Computed values

Si(110) with an overlayer of SiO2, Si atom (bonded to 4 Si at 2.35 to 2.44 Å; 1.4 Å from the defect's centre; 0.8 Å into the Si from the interface) at an O vacancy (charge 0; 0.2 Å into the amorphous SiO2 from the interface) in a stack | PBEsol ΔSCF on HSE06 geometries (remark: atoms' shifts narrowly missed their lab check; one small model of the interface; the frozen core made Si's shifts 12% too large in test molecules) | ΔE_B(Si 2p) referenced to the mean E_B inside the Si without the defect 0.07 eV | Si 2p initial-state shift with respect to the average binding energy in the interior of the silicon without the defect -0.03 eV | Si 2p final-state shift, referenced to the mean peak position in the interior of the pristine Si 0.10 eV